Formula & Space group & Case & Functional & Result \\
\hline
Cd$_{4}$SnSe$_{5}$ & I4/mmm & +2% uniaxial strain along [110] & PBEsol & N(E) within ~0.2 eV of E$_{F}$ 0.181 states/eV per atom; ΔE vs. the undeformed cell 2.325 meV per atom; uniaxial stress σ (positive in tension) 1.709 GPa \\
Ag$_{5}$Ge & C2/m & - & HISS & N(E) within ~0.2 eV of E$_{F}$ 0.236 states/eV per atom \\